First-principles data

At the GGA-PBEsol level, a single Al adatom on Pt(111) under 3% of biaxial tension shows a distance to the nearest Pt atom (at the easiest hop's saddle) of 2.33 Å, a height above the clean surface's outermost atom (at the easiest hop's saddle) of 1.62 Å, a Bader charge (at the easiest hop's saddle) of 1.47 e and a magnitude of its Hirshfeld spin moment (at the easiest hop's saddle) of 0.00 μB.